Computed values

Formula; Symmetry; Functional; Remark; Result
CaAg2SiSe3S; P1; DFT-HSE06; -; mean distance from S to its nearest neighbour 2.127 Å
RbScC2S5O; P1; DFT-r2SCAN; -; mean distance from S to its nearest neighbour 1.722 Å
Na2La4Ta2S11O; P1; DFT-r2SCAN; -; mean distance from S to its nearest neighbour 2.466 Å
K4H4TeS3; P1; DFT-PBEsol; -; mean distance from S to its nearest neighbour 2.258 Å
YAuS2 (yttrium gold sulfide); C2/m; DFT-PBEsol; doubtful; mean distance from S to its nearest neighbour 2.266 Å
InAl2S3 (indium aluminum sulfide); C2/m; r2SCAN+D3(BJ); -; mean distance from S to its nearest neighbour 2.289 Å
PbB2ZrS5O; P1; DFT-r2SCAN; -; mean distance from S to its nearest neighbour 1.824 Å
LiVSeS2; Cm; DFT-HSE06; -; mean distance from S to its nearest neighbour 2.167 Å
Cd2N2Se3S3; P1; r2SCAN+D3(BJ); -; mean distance from S to its nearest neighbour 1.685 Å
Bi4As2SeS3; Cm; DFT-r2SCAN; -; "mean distance from S to its nearest neighbour 2.605 Å; mean distance from Se to its nearest neighbour 2.681 Å"
BaSrTiS4 (barium strontium titanium sulfide); P2_1/m; DFT-HSE06; -; mean distance from S to its nearest neighbour 2.240 Å
SnTaNbS6 (tin tantalum niobium sulfide); Cm; DFT-r2SCAN; -; mean distance from S to its nearest neighbour 2.332 Å
Ag4Ge2TeS5; Cm; DFT-r2SCAN; -; "mean distance from S to its nearest neighbour 2.217 Å; mean distance from Te to its nearest neighbour 2.607 Å"
Li2AcBSeS3; Cm; DFT-r2SCAN; -; "mean distance from S to its nearest neighbour 1.937 Å; mean distance from Se to its nearest neighbour 2.114 Å"
La4Ga4O4Se3S5; Pm; DFT-r2SCAN; -; "mean distance from S to its nearest neighbour 2.240 Å; mean distance from Se to its nearest neighbour 2.345 Å"
Ba4SrAu2S4O4; Immm; DFT-r2SCAN; -; mean distance from S to its nearest neighbour 2.347 Å